DFT results

formula, symmetry, case, functional, remark, result
Sr3V2O8, R-3m, -, r2SCAN, -, E_form -3.16 eV atom⁻¹
Ta6Mo2W3Co, Immm, -, r2SCAN, -, mean separation ⟨d⟩ between tungsten and its 8 closest neighbors 2.769 Å
PdPbF4, I4/mcm, "neutral native Pd interstitial, 24-atom cell", DSH, -, computed largest E_g near the Fermi energy 3.939 eV; computed energy gap between occupied and unoccupied states 3.939 eV
Co3Mg2O8, C2/m, -, PBEsol, -, electronic density of states near the Fermi level (within about 0.4 eV) 0.578 states/eV per atom; spin polarization near the Fermi level -65.84 %; largest local magnetic moment (spin contribution) 0.728 μB
Co6Sc2B, Fm-3m, "neutral Co-on-B antisite, 36-atom cell", r2SCAN, -, mean outward displacement of first-shell atoms from the defect site 0.272 Å; maximum host-atom displacement 0.272 Å
YAg5, F-43m, "In substituting for Ag (6-fold site), 1 in 20", MS1, doubtful: it includes the strain energy of another functional's geometry, substitution energy E_sub -0.42 eV
ordered W0.5Mo0.5Te2, Cmm2, "sheet, 1 layer", HSE06, -, conduction-band effective mass 0.37 mₑ
PtNi3Co2Cr2, Fmmm, -, PBEsol, doubtful, cell volume per atom 11.3 Å3/atom
FeMnScB2, I-4m2, "neutral Mn-on-Sc antisite, 25-atom cell, from the pure elements", PET-OMat-S (machine-learned potential), -, formation energy E_f 1.95 eV
Hf6CN5, Cmmm, "(010) surface, 20.4 Å film", r²SCAN+rVV10+SOC, doubtful: it includes the strain energy of another functional's geometry, surface energy γ 1.81 J m-2
ThSb, -, "(110) film, about 11 Å thick, with Gd for the outermost Th", PBEsol+SOC, -, workfunction 3.94 eV
Zn6Au3Ca2, P31m, "neutral vacancy on the Au sublattice, 33-atom cell", optB88-vdW, -, electronic density of states near the Fermi level (within about 0.4 eV) 0.424 states/eV per atom